Computed values

Formula, System, Functional, Remark, Result
step in which adsorbed MoO2Cl2 and adsorbed Si react to give adsorbed MoO2Cl and adsorbed SiCl on Mo(111), -, rev-vdW-DF2, this method puts whole depositions too far uphill, ΔrE for separately adsorbed species 0.66 eV
amorphous TiO2 film surface with an areal OH density of 4.1/nm², "MoO2Cl2 adsorbed on a full inhibitor layer of butylphosphonic acid (bound by BuPO3H2 + OH* → PC4H10O3* + H2O; 3.4 per nm²), less one molecule per cell,, 1.46 nm² supercell", optB88-vdW//r2SCAN+rVV10, not checked against measurements; one patch of a glass that a learned potential made; the reference layer relaxed to a lower form, non-dissociative adsorption energy (negative if bound) -0.90 eV
monoclinic (P21/c) ZrO2 with Ti on 12.5% of the cation sites, "clamped to the polar phase's (001) plane at 0% biaxial strain, in its own lowest orientation, one quasi-random Zr28Ti4O64 cell", DFT (r2SCAN), not checked against measurements, smallest of the three pseudocubic lattice parameters 5.030 Å; intermediate pseudocubic lattice parameter 5.259 Å; pseudocubic long-axis length 5.295 Å
Al(CH3)Cl2* → AlCl2* + CH3* on Cu(111), -, harmonic transition-state theory on rev-vdW-DF2, this method missed its lab check on barriers, "log10(kf/s⁻¹) at 200 °C 5.0; log10(kf/s⁻¹) at 300 °C 6.3; log10(kf/s⁻¹) at 400 °C 7.2; log10 kb (s⁻¹ per site, unit coverages) at 300 °C 10.6; log10 of the reaction probability per incident gas molecule at 300 °C -0.5"
amorphous In2O3 (a-In2O3), "O atom (bonded to 4 In; to 5 In without the defect; 2.97 Å from the defect) at an O vacancy (charge +2; the missing O was bonded to 3 In; nearest metals In at 2.1 Å, In at 2.5 Å, In at 3.3 Å, In at 3.4 Å and In at 3.5 Å)", LAK on r2SCAN geometries, such values missed their lab check; a learned potential made the glass; includes a lasting rearrangement of the glass, ¹⁷O NMR quadrupolar coupling parameter C_Q 2.00 MHz
"aqueous conversion of [Pb(C2H2N3)(H2O)3]⁺ (distorted seesaw, singlet, ligand bound by 1 ring N) to [Pb(C2H3N3)(OH)(H2O)]⁺ (trigonal pyramidal, singlet, ligand bound by 1 ring N, protonated at ring N)", "balanced by liquid water; ligand, in any protonation state: 1,2,4-triazole", LC-ωPBE-D3(BJ)/SMD//B3LYP-D4 with no outer waters, not checked against measurements, standard Gibbs energy change at 25 °C 0.8 kJ/mol
Ru(0001) (clean surface), "reaction Hf(MeCp)2Me(OMe) → Hf(MeCp)2(OMe)* + Me* (Hf(MeCp)2Me(OMe) = methoxo(methyl)bis(methylcyclopentadienyl)hafnium) at a full inhibitor layer of (dimethylamino)trimethylsilane (bound by SiMe3(NMe2) → SiC5H14N* + ½ H2; 1.9 per nm²), 1.57 nm² supercell", optB88-vdW//r2SCAN+rVV10, "not checked against measurements; from a constrained structure, not a true saddle; the inhibitors move aside, over an unknown barrier; the top may be a constrained point on the way into the layer", "ΔETS (vs. separated reactants) 0.23 eV; activation barrier from the adsorbed state 1.08 eV; ETS(inhibited) − ETS(uninhibited), each at its best site 1.54 eV"
RuCp2 adsorbed on β-Si3N4(0001) with 6.0 NH2 and 6.0 NH per nm², "undissociated, 0.67 molecules/nm²", CCSD(T)-corrected RPA+rSE//r2SCAN+rVV10, not checked against measurements; the cluster correction is less sure than usual, adsorption energy E_ads (negative = exothermic) -0.47 eV
free sheet of graphene, "one impact of a neutral 35 eV Ar atom, incident along the normal, on a line that passes 1.10 Å from C at the top and 1.11 Å from C at the top, slab at 0 K, depths below the host's highest atom, negative above it", r2SCAN molecular dynamics, "one trajectory, not a mean", distance from the projectile to the nearest atom at 62.1 fs 3.21 Å; distance from the projectile to the nearest atom at 86.9 fs 3.19 Å; distance from the projectile to the nearest atom at 110.3 fs 3.57 Å
SnO2 (P42/mnm) with S on 3.12% of the O sites (1.7×10²¹ cm⁻³), "periodic array of neutral dopants, at the undoped r2SCAN lattice, site symmetry m, no spin-orbit coupling", HSE06 on r2SCAN geometries, "not checked against measurements; another form is close in energy, and other methods may prefer it", computed mean energy of the S p level in the gap (above the valence band edge) 0.76 eV; computed bottom of the S p level in the gap (above the valence band edge) 0.72 eV; computed top of the S p level in the gap (above the valence band edge) 0.79 eV; electron filling of the sulfur p level in the bandgap 100 %; share on S of the S p level in the gap 51 %
"model native oxide of W: a-WO3, 4.1 OH nm⁻²", "reaction O-H* + MoO2Cl2 → O-MoO2Cl* + HCl at a full inhibitor layer of acetic acid (bound by AcOH + OH* → C2H3O2* + H2O; 3.4 per nm²), less one molecule per cell,, 1.46 nm² supercell", rev-vdW-DF2//r2SCAN+rVV10, not checked against measurements; a structure isn't fully relaxed; one patch of a glass that a learned potential made, "ΔE, separated reactants → separated products 0.17 eV"
non-crystalline HfO2 with 6.7 F atoms per square nanometre, "reaction HfCl3* + F* + SiCl4(g) → HfCl4* + SiFCl3(g) at a top Hf atom (originally bonded to 5 F and 1 O), 1.19 nm² surface cell", rev-vdW-DF2//r2SCAN+rVV10, "not checked against measurements; a state may be metastable; one patch of a glass that a learned potential made; the surface is metastable, as it has a lower form", reaction energy ΔE for taking up the ligand -0.26 eV